First-principles data

formula  system  functional  remark  result
aqueous cleavage of the Si-N bond of Si(NHSiH3)2F-NHSiH3 (a cluster model of silicon nitride) by H2O2 (keeping its O-O bond)  microsolvated by 3 extra waters, 1 mol/L etchant, associative route  LC-ωPBE-D3(BJ)/SMD//B3LYP-D4  this method missed its lab check; ωB97M-V's Si-N barriers are far below those from measured etch rates  Δ‡G at 25 °C (greatest increase from the reactants or any preceding local minimum) 71.8 kJ mol⁻¹; log10(k_Eyring/s⁻¹) per bond at 25 °C with 1 mol/L etchant 0.2
the aqueous cleavage of the Si-O bond of Si(OCH3)2(CH2CH2CH3)-OCH3 by OH⁻  3 further explicit waters, etchant at 1 mol/L, associative path  LC-ωPBE-D3(BJ)/SMD//B3LYP-D4  this method missed its lab check  Δ‡G at 25 °C (greatest increase from the reactants or any preceding local minimum) 88.2 kJ mol⁻¹; log10(k_Eyring/s⁻¹) per bond at 25 °C with 1 mol/L etchant -2.7
oxidation of the In–Sb bond in the InSb cluster model In(OH)2(H2O)-SbH2 by H2O2 in aqueous solution  extra explicit H2O: 3, etchant: 1 mol/L, reaction type: multistep oxidation  ωB97M-V/SMD//B3LYP-D4  this method missed its lab check; probably too high, as this functional overestimates saddles with a long O-O bond; the metal has fewer neighbors than in many solids, so may react far more easily than its film; the metal may hold too few waters; ωB97M-V's barriers on metals are below measured ones  Δ‡G at 25 °C (greatest increase from the reactants or any preceding local minimum) 117.8 kJ mol⁻¹; log10(k_Eyring/s⁻¹) per bond at 25 °C with 1 mol/L etchant -7.8
Si-N bond breaking by acid hydrolysis (H3O⁺ in water, Si3N4 cluster model Si(NH2)3-NHSiH3)  microsolvated by 3 extra waters, 1 mol/L etchant, associative route  PBE0-D3(BJ)/SMD//B3LYP-D4  this method missed its lab check; probably overstates the barrier, as another protonated group would leave first; another path, with a much lower barrier, may be taken instead; ωB97M-V's Si-N barriers are far below those from measured etch rates  Δ‡G at 25 °C (greatest increase from the reactants or any preceding local minimum) 58.1 kJ mol⁻¹; log10(k_Eyring/s⁻¹) per bond at 25 °C with 1 mol/L etchant 2.6
rupture by HF in an aqueous medium of the germanium-germanium bond in the Ge(SiH3)2(OH)-GeH3 cluster used to model SiGe  3 extra explicit H2O, [etchant] = 1 M, direct, adduct-free alternative to the lowest pathway found  LC-ωPBE-D3(BJ)/SMD//B3LYP-D4  this method missed its lab check; ωB97M-V's barriers for Ge and SiGe are far above those from measured etch rates  Δ‡G at 25 °C (greatest increase from the reactants or any preceding local minimum) 159.5 kJ mol⁻¹
the aqueous cleavage of the Ge-Si bond of Ge(SiH3)F2-SiH3 (a cluster model of SiGe) by HF  3 further explicit waters, etchant at 1 mol/L, direct path with no adduct  LC-ωPBE-D3(BJ)/SMD//B3LYP-D4  this method missed its lab check; ωB97M-V's barriers for Ge and SiGe are far above those from measured etch rates  Δ‡G at 25 °C (greatest increase from the reactants or any preceding local minimum) 173.2 kJ mol⁻¹; log10(k_Eyring/s⁻¹) per bond at 25 °C with 1 mol/L etchant -17.5
Hf-O hydrolysis step in acidic wet etching of HfO2 (modeled by the Hf(OH)3-OHf(OH)3 cluster) with aqueous H3O⁺  3 additional explicit water molecules, 1 M etchant, hydrolysis  ωB97M-V/C-PCM//B3LYP-D4  this method missed its lab check; the metal has fewer neighbors than in many solids, so may react far more easily than its film; the metal may hold too few waters; ωB97M-V's barriers on metals are below measured ones; forms with a further bridge, which can be much lower, were left out  Δ‡G at 25 °C (greatest increase from the reactants or any preceding local minimum) 81.9 kJ mol⁻¹; log10(k_Eyring/s⁻¹) per bond at 25 °C with 1 mol/L etchant -1.5
acid hydrolysis of the Si-O bond in the silicon oxynitride cluster model Si(NHSiH3)(OSiH3)(OH)-OSiH3 by aqueous H3O⁺  microsolvated by 3 extra waters, 1 mol/L etchant, associative route  r²SCAN-D4/SMD//B3LYP-D4  this method missed its lab check  Δ‡G at 25 °C (greatest increase from the reactants or any preceding local minimum) 59.8 kJ mol⁻¹; log10(k_Eyring/s⁻¹) per bond at 25 °C with 1 mol/L etchant 2.3